Simulation summary

When cubic Ba3Rh4Sn4 (space group I-43m) is calculated with r²SCAN, the unscreened plasma energy of free electrons is 2.11 eV, the lowest plasmon is 11.30 eV, the sunlight absorbed by an opaque piece is 49 %, the daylight through a 10 nm film is 30 % and the mean interband ε2 from 800 to 2500 nm is 30. When SrAgAl (space group Pnma) is calculated with r²SCAN, the unscreened plasma energy of free electrons is 3.07 eV, the least unscreened plasma energy over polarisations is 2.78 eV, the lowest plasmon is 9.30 eV, the plasmonic quality −ε1/ε2 at 633 nm is 0.23, the sunlight absorbed by an opaque piece is 37 % and the daylight through a 10 nm film is 23 %. We ran r²SCAN on tetragonal La2Ni3PdGa4 (space group P-4m2) and found that its unscreened plasma energy of free electrons is 4.09 eV, its least unscreened plasma energy over polarisations is 2.77 eV, its lowest plasmon is 13.10 eV, its plasmonic quality −ε1/ε2 at 633 nm is 0.39, its sunlight absorbed by an opaque piece is 37 % and its daylight through a 10 nm film is 31 %. When Hf4NiZn (space group P4/mcc) is calculated with r²SCAN, the unscreened plasma energy of free electrons is 3.25 eV, the least unscreened plasma energy over polarisations is 3.12 eV, the lowest plasmon is 16.53 eV, the plasmonic quality −ε1/ε2 at 633 nm is 0.39, the sunlight absorbed by an opaque piece is 37 % and the daylight through a 10 nm film is 28 %. We ran r²SCAN on orthorhombic Y2ScAg (space group Imm2) and found that its unscreened plasma energy of free electrons is 2.78 eV, its least unscreened plasma energy over polarisations is 2.32 eV, its lowest plasmon is 11.84 eV, its plasmonic quality −ε1/ε2 at 633 nm is 0.01, its sunlight absorbed by an opaque piece is 43 % and its daylight through a 10 nm film is 31 %. When orthorhombic BaCaPt10 (space group Pmmm) is calculated with r²SCAN, the unscreened plasma energy of free electrons is 4.59 eV, the least unscreened plasma energy over polarisations is 4.19 eV, the lowest plasmon is 22.82 eV, the plasmonic quality −ε1/ε2 at 633 nm is 0.35, the sunlight absorbed by an opaque piece is 33 % and the daylight through a 10 nm film is 21 %. When monoclinic CrP2 (space group C2/m) is calculated with r²SCAN, the unscreened plasma energy of free electrons is 2.19 eV, the least unscreened plasma energy over polarisations is 1.50 eV, the sunlight absorbed by an opaque piece is 53 %, the daylight through a 10 nm film is 24 %, the width of hyperbolic range is 0.01 eV and the mean interband ε2 from 800 to 2500 nm is 11. We ran r²SCAN on tetragonal La2PtGa7 (space group P4mm) and found that its unscreened plasma energy of free electrons is 3.38 eV, its least unscreened plasma energy over polarisations is 2.38 eV, its lowest plasmon is 13.66 eV, its plasmonic quality −ε1/ε2 at 633 nm is 0.08, its sunlight absorbed by an opaque piece is 37 % and its daylight through a 10 nm film is 18 %. When rhombohedral AgAu2Cd4 (space group R-3m) is calculated with r²SCAN, the unscreened plasma energy of free electrons is 7.17 eV, the least unscreened plasma energy over polarisations is 6.35 eV, the lowest plasmon is 6.97 eV, the plasmonic quality −ε1/ε2 at 633 nm is 3.1, the sunlight absorbed by an opaque piece is 19 % and the daylight through a 10 nm film is 45 %. We ran r2SCAN+rVV10 on La4AsTeSe2 (space group P2/m) and found that its unscreened plasma energy of free electrons is 3.55 eV, its least unscreened plasma energy over polarisations is 3.08 eV, its lowest plasmon is 1.71 eV, its width of clear window above plasmon is 0.00 eV, its sunlight absorbed by an opaque piece is 55 % and its daylight through a 10 nm film is 71 %. When tetragonal Np2Se5 (space group P4_2/nmc) is calculated with r²SCAN, the unscreened plasma energy of free electrons is 3.98 eV, the least unscreened plasma energy over polarisations is 0.69 eV, the lowest plasmon is 18.42 eV, the sunlight absorbed by an opaque piece is 54 %, the daylight through a 10 nm film is 65 % and the width of hyperbolic range is 0.47 eV. When perovskite-type LuRh3B is calculated with r²SCAN, the unscreened plasma energy of free electrons is 3.60 eV, the lowest plasmon is 13.67 eV, the sunlight absorbed by an opaque piece is 48 %, the daylight through a 10 nm film is 16 % and the mean interband ε2 from 800 to 2500 nm is 15. We ran r²SCAN on monoclinic CaMoB3 (space group P2_1/m) and found that its unscreened plasma energy of free electrons is 3.18 eV, its least unscreened plasma energy over polarisations is 2.58 eV, its lowest plasmon is 19.32 eV, its sunlight absorbed by an opaque piece is 47 %, its daylight through a 10 nm film is 25 % and its width of hyperbolic range is 0.00 eV. We ran r2SCAN+rVV10 on Cs2HgCl (space group Cmcm) and found that its unscreened plasma energy of free electrons is 2.22 eV, its least unscreened plasma energy over polarisations is 0.48 eV, its lowest plasmon is 2.04 eV, its width of clear window above plasmon is 0.00 eV, its sunlight absorbed by an opaque piece is 72 % and its daylight through a 10 nm film is 83 %. When Nb2V3Mo6 (space group C2/m) is calculated with r²SCAN, the unscreened plasma energy of free electrons is 6.05 eV, the least unscreened plasma energy over polarisations is 5.23 eV, the lowest plasmon is 11.06 eV, the plasmonic quality −ε1/ε2 at 633 nm is 0.12, the sunlight absorbed by an opaque piece is 32 % and the daylight through a 10 nm film is 15 %. We ran r²SCAN on MgPd3B (space group Cc) and found that its unscreened plasma energy of free electrons is 4.09 eV, its least unscreened plasma energy over polarisations is 3.56 eV, its plasmonic quality −ε1/ε2 at 633 nm is 0.18, its sunlight absorbed by an opaque piece is 42 %, its daylight through a 10 nm film is 31 % and its width of hyperbolic range is 0.00 eV.